Simulation summary

Within r2SCAN-D4//PBE0-D3(BJ), the gas-phase reaction [BiI3]2 → 2 BiI3 (remark: not checked against measurements) is found to have a reaction enthalpy for dissociation at 298 K of 41.6 kJ/mol.
gaseous Pd(PF3)3 (name: tris(trifluorophosphine)palladium) was studied in ωB97X-D3(BJ), where its Hirshfeld atomic charge of Pd equals 0.25 e and its Hirshfeld charge on each trifluorophosphine ligand equals -0.08 e.